Calculated properties

When TiRu$_{2}$Nb (space group P4/mmm, tetragonal) is calculated with PET-OMat-S (machine-learned potential), the ΔE$_{f}$ is -0.44 eV atom⁻¹.

When Zn$_{2}$SrBaSi$_{2}$ (space group P4mm, tetragonal) is calculated with HSE06 (remark: doubtful: it includes the strain energy of another functional's geometry), the ΔE$_{f}$ is -0.38 eV atom⁻¹.

When Ta$_{2}$LuYS$_{8}$ (space group P2/m, monoclinic) (2 + 2 superlattice) is calculated with BEEF-vdW, the ΔE$_{f}$ is -1.40 eV atom⁻¹.

When NiIrCr (space group P2$_{1}$/m, monoclinic) is calculated with r²SCAN, the ΔE$_{f}$ is -0.03 eV atom⁻¹.